Calculated properties

Formula & Symmetry & System & Functional & Remark & Result \\
\hline
hexagonal Be2 Re1 & P6$_{3}$/mmc, no. 194 & - & LAK & not checked against measurements & ballistic conductance per area (across the (0001) plane) 0.880 ×10¹⁵ S/m²; ballistic conductance per area (across the (10-10) plane) 0.711 ×10¹⁵ S/m²; ballistic conductance per area (across the (11-20) plane) 0.711 ×10¹⁵ S/m²; ballistic conductance per area (across the (10-11) plane) 0.772 ×10¹⁵ S/m²; ballistic conductance per area (mean over all planes) 0.790 ×10¹⁵ S/m² \\
Rh(CH$_{2}$CHCH$_{2}$)$_{2}$* ⟶ Rh(CH$_{2}$CHCH$_{2}$)(CH$_{2}$CCH$_{2}$)* + H* at the Si-terminated (011) facet of RhSi (MnP structure type, lattice constants b < a < c) & - & - & r2SCAN+rVV10//rev-vdW-DF2 & this method puts whole depositions too far uphill & reaction energy (each species adsorbed separately) -0.09 eV \\
Ti(CH3)CpCl2 adsorbed on Al-terminated Al3Ti(110) & - & - & rev-vdW-DF2 & - & shortest bond from adsorbate Ti to surface Ti 2.68 Å; shortest bond from adsorbate Ti to surface Al 2.76 Å; shortest bond from adsorbate C to surface Al 2.15 Å; shortest bond from adsorbate Cl to surface Al 2.38 Å; longest Ti-C bond length within the adsorbate 2.60 Å; longest C-C bond length within the adsorbate 1.47 Å \\
oxygen vacancy near the a-Al$_{2}$O$_{3}$/a-SiO$_{2}$ interface & - & d = 5.9 Å from interface 2 into a-SiO$_{2}$, local coordination 2 × Si, E$_{F}$ = E$_{V}$ (a-Al$_{2}$O$_{3}$), μ ref. O$_{2}$ molecule & HISS & one site in one model; not checked against measurements & formation energy (charge 0) 5.63 eV \\
gaseous NbCl4(SMe) & - & name: tetrachloro(methanethiolato)niobium & binary-encounter-Bethe (BEB) theory on Hartree-Fock orbitals with an ωB97M-V threshold & not checked against measurements; Hartree-Fock's electronic state may differ from DFT's & total electron-impact ionization cross section at 70 eV 21.7 Å²; total electron-impact ionization cross section at 100 eV 20.9 Å²; total electron-impact ionization cross section at 200 eV 16.4 Å²; total electron-impact ionization cross section at 500 eV 9.45 Å²; total electron-impact ionization cross section at 1000 eV 5.69 Å² \\
germanium-doped phosphorene, germanium on the phosphorus site, free-standing monolayer & - & - & rev-vdW-DF2 & depends on the cell's size; such values missed their lab check & transition level above valence band (+1/0) -0.24 eV; transition level below conduction band (+1/0) 1.02 eV; transition level relative to the vacuum level (+1/0) -5.40 eV \\
the gas-phase dissociative electron attachment e⁻ + Nb(OEt) → Nb + OEt⁻ & - & - & PBE0-D3(BJ)//ωB97X-D3(BJ) & not checked against measurements & thermochemical threshold energy at 0 K 2.55 eV \\
dissociative electron attachment to gas-phase GaI$_{2}$ yielding GaI⁻ + I & - & - & ωB97M-V//ωB97X-D3(BJ) & not checked against measurements & thermochemical threshold energy at 0 K 0.44 eV \\
gaseous Ti(MeCp)Br3 & - & name: tribromo(methylcyclopentadienyl)titanium & binary-encounter-Bethe (BEB) theory on Hartree-Fock orbitals with an ωB97M-V threshold & not checked against measurements; Hartree-Fock's electronic state may differ from DFT's & total electron-impact ionization cross section at 70 eV 27.1 Å²; total electron-impact ionization cross section at 100 eV 26.0 Å²; total electron-impact ionization cross section at 200 eV 20.2 Å²; total electron-impact ionization cross section at 500 eV 11.7 Å²; total electron-impact ionization cross section at 1000 eV 7.06 Å² \\
freestanding (100)-oriented ZrO$_{2}$ thin film 4 cation layers thick, cut from the ferroelectric orthorhombic Pca2_1 phase & - & P ∥ c, 2 H$_{2}$O(ads) per face, 26 Å² cell & r2SCAN+rVV10 & not checked against measurements & polar displacement in the film's middle as a share of the bulk's (along the bulk's direction) 96 %; polar displacement of the cations relative to the anions in the film's middle (in-plane magnitude) 0.276 Å; polar displacement of the cations relative to the anions in the film's middle (out-of-plane magnitude) 0.000 Å \\
α-gallia & - & W interstitial defect (W$_{i}$) & DD-RSH-CAM & a lower state may be missing; spin-orbit coupling matters here, and is left out; less sure for a partly filled d or f shell; an unsure finite-size correction; the host's gap may be too wide; this method missed its lab check & transition level above valence band (+6/+5) 2.78 eV; transition level below conduction band (+6/+5) 3.12 eV \\
SiOCH model surface of methylated a-SiO$_{2}$ (2.8 Si-CH$_{3}$/nm², 1.4 OH/nm²) & - & reaction Ru(tmm)(CO)3 → Ru(tmm)(CO)2* + CO (Ru(tmm)(CO)3 = tricarbonyl(trimethylenemethane)ruthenium) at a full inhibitor layer of (dimethylamino)dimethyl(3,3,3-trifluoropropyl)silane (bound by SiMe2(C2H4CF3)(NMe2) + H* → SiC5H10F3* + C2H7N; 0.7 per nm²), slab cell with a surface area of 1.45 nm² & r2SCAN+rVV10 & one patch of a glass that a learned potential made; the slab may have a lower form & reacting Ru-O distance at the transition state 2.94 Å; reacting Ru-C distance at the transition state 3.10 Å \\